Calculated properties

Q: What does rev-vdW-DF2 give for CrPt4Zn (#123) (remark: not the ground state)?
A: The total magnetic moment per atom is 0.07 μB per atom.

Task: estimate the optPBE-vdW result for P2Zn (#160).
Answer: elastic modulus C44 -7.77 GPa